{"compound": "Mg₂Cd₂S₂TeSe", "space_group": "Pm", "method": "DFT-HSE06", "calculated smallest direct gap [eV]": 2.146, "median optical excitation energy [eV]": 6.664}
{"compound": "Ca₆SbP₅", "space_group": "P31m", "method": "B3PW91", "calculated smallest direct gap [eV]": 2.103}
{"compound": "SrTa₂O₆", "space_group": "P4/mmm", "system": "(001)-plane biaxial strain: +1%", "method": "DFT-HSE06", "calculated smallest direct gap [eV]": 4.172, "median optical excitation energy [eV]": 9.398, "strain energy per atom [meV/atom]": 3.707, "average in-plane stress (σ_xx + σ_yy)/2 (tensile > 0) [GPa]": 4.564, "expt.": "unstrained SrTa2O6 (orthorhombic, Pnma): band gap 4.4 eV"}
{"compound": "C5N4", "space_group": "R3c", "system": "+3% biaxial strain in the (11-20) plane, other dimensions held", "method": "HSE06+D3", "calculated smallest direct gap [eV]": 7.744, "median optical excitation energy [eV]": 10.38, "strain energy per atom [meV/atom]": 0.520, "average in-plane stress (σ_xx + σ_yy)/2 (tensile > 0) [GPa]": 0.437}
{"compound": "BeCd₃SeTe₃", "space_group": "Cm", "method": "HLE17", "calculated smallest direct gap [eV]": 1.527}
{"compound": "SrScAgTe₃", "space_group": "Cmcm", "method": "DFT-PBEsol", "calculated smallest direct gap [eV]": 0.454}
{"compound": "Sr3Bi2O8", "space_group": "R-3m", "system": "on the lattice of Sr3V2O8", "method": "DFT-HSE06", "calculated smallest direct gap [eV]": 3.003}
{"compound": "HfWO5", "space_group": "Cm", "method": "DFT-HSE06", "calculated smallest direct gap [eV]": 2.155}